Simulation summary

compound & case & functional & remark & O K-edge absorption onset at a cross section of 0.25 Mb [eV] & normalized first moment of the O K-edge XAS spectrum over 528–548 eV [eV] & E_peak (O K-edge XAS, peak 1 of 4) [eV] & E_peak (O K-edge XAS, 2nd of 4 peaks) [eV] & O K-edge XANES peak position (peak 3 of 4) [eV] & O K-edge XAS peak position (4th of 4 peaks) [eV] \\
\hline
reduced-density amorphous InGaZnO4 (ρ = 5.24 g cm⁻³) & O atom (neighbours Ga at 1.85 Å (which has 4 O), Zn at 1.94 Å (4 O), In at 2.15 Å (4 O); 2.47 Å from the defect) at an O vacancy (charge +2; the missing O was bonded to 1 In, 1 Ga and 1 Zn; nearest metals In at 2.3 Å, Zn at 2.4 Å, Ga at 2.8 Å, In at 3.1 Å and Ga at 3.4 Å), 1 eV broadening, energy scale calibrated to ZnO's measured peak & LAK with a full core hole on r2SCAN geometries & such values missed their lab check; a learned potential made the glass & 531.45 & 538.18 & 532.8 & 534.4 & 537.0 & 544.0 \\